According to HSE06, oxygen-vacancy–chlorine complex near the interface of an amorphous HfO2 film on amorphous SiO2 (2.7 angstroms inside the HfO2 (amorphous) from interface 1) (remark: one site in one model; this method missed its lab check) has an isotropic hyperfine coupling constant A_iso of the 177Hf nucleus with the most spin density, charge state 0 of 168.0 MHz.

At the r2SCAN+rVV10 level, the band of the symmetric Ru-Ti stretch of Ti bonded to two Cl and four Ru (mixed with the symmetric Ti-Cl stretch of Cl bonded to Ru and Ti; one mode per cell) at the reacting site before the step TiCl2* → TiCl* + Cl* (earlier: TiCl4 dissociates at its bond to Cl, then the fragment gives Cl to the face) on clean Ru(0001) (lateral cell size 1.0 nm²) (remark: such values missed their lab check in r2SCAN+rVV10) shows a band position (harmonic approximation) of 317 cm^-1.